First-principles data

* K3AuS2 (R32): SG4 (remark: doubtful: the cell is unstable against strain in DFT) stiffness matrix element C11 19.48 GPa, stiffness matrix element C12 15.94 GPa, stiffness matrix element C13 11.74 GPa, stiffness matrix element C33 25.64 GPa, stiffness matrix element C44 -4.49 GPa
* YClAt2 (R3m): PET-MAD-S 1.6+D3(BJ) (machine-learned potential) stiffness matrix element C11 39.09 GPa, stiffness matrix element C12 44.67 GPa, stiffness matrix element C13 5.65 GPa, stiffness matrix element C33 17.07 GPa, stiffness matrix element C44 5.79 GPa
* Cs2KAgF6 (Fm-3m): DFT-PBEsol (remark: doubtful: the cell is unstable against strain in DFT) stiffness matrix element C11 -31.96 GPa, stiffness matrix element C12 67.85 GPa, stiffness matrix element C44 10.12 GPa
* MoRu (Pm-3m): DFT (LDA) (remark: doubtful: the cell is unstable against strain in DFT) stiffness matrix element C11 53.17 GPa, stiffness matrix element C12 436.3 GPa, stiffness matrix element C44 89.27 GPa
* Mn2CuPb (F-43m): PET-OMat-S (machine-learned potential) stiffness matrix element C11 24.80 GPa, stiffness matrix element C12 39.04 GPa, stiffness matrix element C44 30.99 GPa
* MoAl2 (I4/mmm): PET-OMat-S (machine-learned potential) (remark: doubtful: the cell is unstable against strain in DFT) stiffness matrix element C11 117.7 GPa, stiffness matrix element C12 219.1 GPa, stiffness matrix element C13 99.99 GPa, stiffness matrix element C33 224.4 GPa, stiffness matrix element C44 90.93 GPa
* Mg2ScPd3 (P4/mmm): DFT-PBEsol (remark: doubtful: the k-mesh, or the interpolation on it, may be too coarse) stiffness matrix element C11 117.1 GPa, stiffness matrix element C12 101.4 GPa, stiffness matrix element C13 114.7 GPa, stiffness matrix element C33 86.51 GPa
* Lu2ScO2 (I4/mmm), on the lattice of Lu2BiO2: SevenNet-0 (machine-learned potential) stiffness matrix element C11 96.32 GPa, stiffness matrix element C12 75.31 GPa, stiffness matrix element C13 6.98 GPa, stiffness matrix element C33 20.11 GPa, stiffness matrix element C44 17.82 GPa, Poisson's ratio (Voigt–Reuss–Hill average) 0.223